Computed values

Experimentally, Sn (white tin, I41/amd) has a density of 7.28 g/cm³ (293 K). According to PBE, simple cubic Sn has a density of 6.744 g/cm³, a mean distance to the nearest neighbour of 3.080 Å, a lattice constant a of 3.080 Å and a mean distance from the Sn site to its 6 nearest neighbours of 3.080 Å.
According to PBE, NbAl (Cmmm) has a density of 5.917 g/cm³, a mean distance to the nearest neighbour of 2.822 Å, a lattice constant a of 3.701 Å, a lattice constant b of 4.267 Å, a lattice constant c of 4.261 Å and a mean distance from the Nb site to its 12 nearest neighbours of 2.887 Å.